Compound & Space group & System & Method & Remark & Result \\
\hline
SrBiAs & #63 & neutral As-on-Bi antisite, 30-atom cell & r2SCAN+rVV10 & doubtful: the cells may differ in a second way, such as a distortion that only some of them made, so their differences needn't come from the stated change & DOS within ~0.4 eV of E_F 0.344 states/eV per atom \\
YPt2Zn & #123 & neutral Zn-on-Y antisite, 32-atom cell & hybrid DFT (HSE06) & - & DOS within ~0.4 eV of E_F 0.219 states/eV per atom \\
Co4LiZnGe2 & #123 & - & HSEsol & - & DOS within ~0.4 eV of E_F 0.197 states/eV per atom \\
Ba2Zn6Sn3 & P31m & - & hybrid DFT (HSE06) & - & DOS within ~0.4 eV of E_F 0.214 states/eV per atom \\
Sr2MoAlO6 & Fm-3m & neutral Al-on-Mo antisite, 40-atom cell & mBEEF & - & DOS within ~0.4 eV of E_F 0.168 states/eV per atom; electron spin polarization in an energy window around E_F 61.93 %; total magnetic moment per cell 0.999 μB; maximum site-projected spin moment 0.318 μB \\
PtNi3Si5 & #156 & - & r2SCAN-L & - & DOS within ~0.4 eV of E_F 0.297 states/eV per atom \\
Y5Ir2In4 & #55 & - & DFT-PBEsol & - & DOS within ~0.4 eV of E_F 0.576 states/eV per atom \\
Fe3Co4PdB8 & #1 & - & DFT-PBEsol & - & DOS within ~0.4 eV of E_F 0.673 states/eV per atom; electron spin polarization in an energy window around E_F -29.52 %; maximum site-projected spin moment 0.940 μB; energy relative to the composition-weighted average of CoPdB2 and FeCoB2 in their P21/c forms 7.198 meV per atom \\
Ba4In2O & #11 & - & DFT-PBEsol & - & DOS within ~0.4 eV of E_F 0.803 states/eV per atom \\
YZr3N4 & #221 & neutral Y vacancy defect, 32-atom cell & DFT (r2SCAN) & - & DOS within ~0.4 eV of E_F 0.235 states/eV per atom \\
La3GaO & C2/m & - & DFT (r2SCAN) & - & DOS within ~0.4 eV of E_F 0.814 states/eV per atom \\
Ti4N & #65 & - & DFT (LDA) & - & DOS within ~0.4 eV of E_F 0.939 states/eV per atom \\
Ta2MoSi2C5 & #156 & Nb-for-Ta substitution (site 1 of 2), 12.5% Nb & v2-sregTM & - & DOS within ~0.4 eV of E_F 0.424 states/eV per atom \\
Pt2AuCu & #194 & Zn-for-Cu substitution, 25% Zn & r2SCAN+SOC & - & DOS within ~0.4 eV of E_F 0.516 states/eV per atom \\
La2PdCu3As4 & #115 & - & HISS & - & DOS within ~0.4 eV of E_F 0.223 states/eV per atom \\
Ba2SrMg & #123 & Ca-for-Mg substitution, 1 in 8 & hybrid DFT (HSE06) & - & DOS within ~0.4 eV of E_F 1.060 states/eV per atom \\
Ba2Pd3In & #166 & neutral In vacancy defect, 24-atom cell & DFT (r2SCAN) & - & DOS within ~0.4 eV of E_F 0.470 states/eV per atom \\
MgYScAl & #216 & Ca-for-Y substitution, 1 in 8 & DFT (r2SCAN) & - & DOS within ~0.4 eV of E_F 0.607 states/eV per atom \\
HfTaNbWSi2 & #8 & - & SCAN+rVV10 & - & DOS within ~0.4 eV of E_F 0.583 states/eV per atom; energy relative to the composition-weighted average of HfTa2WSi2 and HfNb2WSi2 in their Fmm2 forms -1.095 meV per atom \\
Pt4AuSn & P21/m & Al substituting for Pt (next to 1 Au, 10 Pt and 1 Sn), 1 in 16 & DFT-PBEsol & - & DOS within ~0.4 eV of E_F 0.470 states/eV per atom \\
CsCu4S3 & #123 & neutral Cs vacancy defect, 32-atom cell & HSE12s & - & DOS within ~0.4 eV of E_F 0.424 states/eV per atom \\
ZrRh6Ge4 & P-6m2 & Sn substituting for Ge (6-fold site), 8.33% Sn & optB88-vdW & - & DOS within ~0.4 eV of E_F 0.486 states/eV per atom \\
Hf4NiSi & #124 & Cu-for-Ni substitution, 1 in 4 & DFT-PBEsol & - & DOS within ~0.4 eV of E_F 0.950 states/eV per atom \\
YZn6Ga2 & #123 & neutral Ga-on-Y antisite, 36-atom cell & AM05 & - & DOS within ~0.4 eV of E_F 0.269 states/eV per atom \\